First-principles data

* CaVO<sub>2</sub> [R-3m]: Boltzmann equation in the hybrid HSE06 (remark: without scattering by spins) κ<sub>L</sub>,max/κ<sub>L</sub>,min at 300 K (HSE06, BTE) 1.25, min. principal κ<sub>L</sub> (300 K, BTE, HSE06) 23.81 W m⁻¹ K⁻¹, HSE06 lattice thermal conductivity κ<sub>lat</sub> at 300 K, averaged over x, y and z 27.8 W m⁻¹ K⁻¹
* FeCrTeO<sub>6</sub> [P4<sub>2</sub>nm]: Boltzmann equation in the hybrid HSE06 (remark: without scattering by spins) κ<sub>L</sub>,max/κ<sub>L</sub>,min at 300 K (HSE06, BTE) 1.13, min. principal κ<sub>L</sub> (300 K, BTE, HSE06) 23.48 W m⁻¹ K⁻¹, HSE06 lattice thermal conductivity κ<sub>lat</sub> at 300 K, averaged over x, y and z 24.5 W m⁻¹ K⁻¹
* spinel manganese ferrite [Fd-3m]: Boltzmann equation in the hybrid HSE06 (remark: without scattering by spins) κ<sub>L</sub>,max/κ<sub>L</sub>,min at 300 K (HSE06, BTE) 1.00, min. principal κ<sub>L</sub> (300 K, BTE, HSE06) 14.88 W m⁻¹ K⁻¹, HSE06 lattice thermal conductivity κ<sub>lat</sub> at 300 K, averaged over x, y and z 14.88 W m⁻¹ K⁻¹
* Sc<sub>2</sub>GaTe [Cmcm]: Boltzmann equation in the hybrid HSE06 (remark: without scattering by electrons; metallic, and in good metals electrons carry most of the heat; the lattice part leaves out scattering by electrons, so may be too high) κ<sub>L</sub>,max/κ<sub>L</sub>,min at 300 K (HSE06, BTE) 3.30, min. principal κ<sub>L</sub> (300 K, BTE, HSE06) 2.97 W m⁻¹ K⁻¹, mean phonon thermal conductivity at 300 K from Boltzmann transport with the HSE06 hybrid functional 7.30 W m⁻¹ K⁻¹, isotropically averaged κ<sub>ph</sub> for 20 nm grains at 300 K at the HSE06 level 3.11 W m⁻¹ K⁻¹